We ran r2SCAN on TlSrF5 in C2/c and found that its nearest-neighbour Tl–F distance is 2.23 Å and its nearest-neighbour Sr–F distance is 2.54 Å.
We ran r2SCAN on WMo2PtN in P4/mmm and found that its nearest-neighbour Mo–N distance is 2.04 Å, its nearest-neighbour W–N distance is 2.04 Å and its nearest-neighbour Mo–Pt distance is 2.89 Å.